First-principles data

| crystal | space group | system | theory | remark | result |
|---|---|---|---|---|---|
| ZnTe (zinc telluride) | F-43m, #216 | twinned slab bounded by two (111) twin boundaries three interplanar spacings apart, for the pair of bounding faces | DFT-r2SCAN | not checked against measurements | fault energy per unit area 22.0 mJ/m²; unrelaxed fault energy 22.7 mJ/m² |
| BAs (boron arsenide) | F-43m, #216 | coherent twin interface on the (111) plane, rotational twin, 3% compressive strain normal to the plane, including the work against the corresponding constant stress | LDA on r²SCAN geometries | not checked against measurements | fault energy per unit area 25.1 mJ/m² |
| GaSb | F-43m | antiphase boundary on (110) | LDA on r²SCAN geometries | not checked against measurements | fault energy per unit area 177 mJ/m² |
| Al3Sc | Pm-3m | coherent twin boundary on (111), under 2% compressive biaxial strain in the plane | LDA on r²SCAN geometries | not checked against measurements | fault energy per unit area 121 mJ/m² |
| AlP | F-43m | shifted antiphase boundary on (110), after sliding sideways from the ideal structure | DFT-r2SCAN | not checked against measurements | fault energy per unit area 688 mJ/m² |
| InAs (indium arsenide) | F-43m, #216 | intrinsic stacking fault (ISF) on (111), free-hole density of 10×10²⁰ /cm³ | PBEsol on r²SCAN geometries | not checked against measurements | fault energy per unit area 30.8 mJ/m² |
| intrinsic (111) stacking fault in compositionally disordered zinc-blende GaAs₀.₅P₀.₅ | - | solute atoms not allowed to segregate | HSE06 on r²SCAN geometries | the same calculation in r2SCAN missed its lab check | SFE 39.9 mJ/m² |
| BN (boron nitride) | P6₃mc, #186 | cubic stacking inclusion, four layers thick, on (0001), for the pair of bounding faces | LDA on r²SCAN geometries | not checked against measurements | fault energy per unit area -432 mJ/m² |
| the intrinsic stacking fault on (111) in a random fcc Cu0.5Pd0.5 alloy | - | without segregation | RPBE on r²SCAN geometries | the same calculation in r2SCAN missed its lab check | SFE 66.3 mJ/m² |
| ZnS (zinc sulfide) | F-43m, #216 | twinned slab bounded by two (111) twin boundaries three interplanar spacings apart, for the pair of bounding faces | LDA on r²SCAN geometries | not checked against measurements | fault energy per unit area 15.2 mJ/m² |
| Ru (ruthenium) | Fm-3m, #225 | coherent twin interface on the (111) plane, 3% compressive strain normal to the plane, including the work done against the constant normal stress | DFT-r2SCAN | not checked against measurements | fault energy per unit area -358 mJ/m² |
| intrinsic (111) stacking fault in a random A1-type Al₀.₉₁₇Li₀.₀₈₃ solid solution | - | solute atoms not allowed to segregate | RPBE on r²SCAN geometries | the same calculation in r2SCAN missed its lab check | SFE 120 mJ/m² |
| the intrinsic stacking fault on (111) in a random fcc Au0.917Pt0.083 alloy | - | without segregation | PBEsol on r²SCAN geometries | the same calculation in r2SCAN missed its lab check | SFE 52.2 mJ/m² |
| Be (beryllium) | P6₃/mmc, #194 | I_2 stacking fault on (0001) | DFT-r2SCAN | not checked against measurements | fault energy per unit area 531 mJ/m²; unrelaxed fault energy 557 mJ/m² |
| InN (indium nitride) | P6₃mc, #186 | IDB* configuration of the (10-10) inversion domain boundary, 2% biaxial compressive strain in the plane | HSE06 on r²SCAN geometries | not checked against measurements | fault energy per unit area 244 mJ/m² |
| AlAs (aluminum arsenide) | F-43m, #216 | intrinsic stacking fault (ISF) on (111), free-hole density of 2×10²⁰ /cm³ | LDA on r²SCAN geometries | not checked against measurements | fault energy per unit area 18.5 mJ/m² |
| ZnO (zinc oxide) | P6₃mc, #186 | growth-type intrinsic stacking fault (I1) on (0001), free-hole density of 10×10²⁰ /cm³ | HSE06 on r²SCAN geometries | not checked against measurements; the cell has little or no gap | fault energy per unit area 40.4 mJ/m² |
| CuAu | P4/mmm, #123 | coherent twin interface on the (111) plane | PBEsol on r²SCAN geometries | not checked against measurements | fault energy per unit area 8.5 mJ/m² |
| Au (gold) | Fm-3m, #225 | extrinsic stacking fault (ESF) on (111) | RPBE on r²SCAN geometries | not checked against measurements | fault energy per unit area 25.6 mJ/m² |
| Mg (magnesium) | P6₃/mmc, #194 | coherent twin interface on the (10-11) plane | LDA on r²SCAN geometries | not checked against measurements | fault energy per unit area 90.5 mJ/m² |
| TiAl | P4/mmm | superlattice intrinsic stacking fault on (111), with a shift of 1/6[11-2], under 3% compressive strain along the plane's normal, counting the work against that constant stress | LDA on r²SCAN geometries | the same calculation in r2SCAN missed its lab check | fault energy per unit area 132 mJ/m² |
| intrinsic (111) stacking fault in a random A1-type Au₀.₇₅Pt₀.₂₅ solid solution | - | solute atoms not allowed to segregate | RPBE on r²SCAN geometries | the same calculation in r2SCAN missed its lab check | SFE 73.5 mJ/m² |
| the intrinsic stacking fault on (111) in a random fcc Cu0.75Ni0.25 alloy | - | without segregation | PBEsol on r²SCAN geometries | the same calculation in r2SCAN missed its lab check | SFE 73.7 mJ/m² |
| NbC (niobium carbide) | Fm-3m, #225 | coherent (111) twin boundary with anions at the boundary plane | PBEsol on r²SCAN geometries | not checked against measurements | fault energy per unit area 710 mJ/m² |
| CdS (cadmium sulfide) | P6₃mc, #186 | growth-type intrinsic stacking fault (I1) on (0001) | DFT-r2SCAN | not checked against measurements | fault energy per unit area 6.0 mJ/m²; unrelaxed fault energy 6.1 mJ/m² |
| Ge (germanium) | P6₃/mmc, #194 | I_2 stacking fault on (0001) | PBEsol on r²SCAN geometries | - | fault energy per unit area -77.6 mJ/m² |
| InP (indium phosphide) | P6₃mc, #186 | IDB* configuration of the (11-20) inversion domain boundary | HSE06 on r²SCAN geometries | not checked against measurements | fault energy per unit area 196 mJ/m² |
| SiC (silicon carbide) | P6₃mc, #186 | (0001) stacking fault (5,2), 4H polytype, Zhdanov notation read towards the Si face | PBEsol on r²SCAN geometries | not checked against measurements | fault energy per unit area 14.0 mJ/m² |
| GaAs (gallium arsenide) | F-43m, #216 | coherent twin interface on the (111) plane, rotation twin, stretched 3% perpendicular to the twin plane, work against the corresponding constant stress counted | DFT-r2SCAN | not checked against measurements | fault energy per unit area 19.0 mJ/m² |
| Ti | P63/mmc | I1 stacking fault on (0001), under 3% tensile strain along the plane's normal, counting the work against that constant stress | PBEsol on r²SCAN geometries | not checked against measurements | fault energy per unit area 161 mJ/m² |
| Sc | P63/mmc | inclusion of four cubically stacked layers on (0001), both faces together | PBEsol on r²SCAN geometries | not checked against measurements | fault energy per unit area 353 mJ/m² |
| RuAl (ruthenium aluminide) | Pm-3m, #221 | anti-phase boundary on the (110) plane, 1/2[1-11] shift plus lateral slip off the ideal position, plane biaxially stretched by 2% | RPBE on r²SCAN geometries | the same calculation in r2SCAN missed its lab check | fault energy per unit area 589 mJ/m² |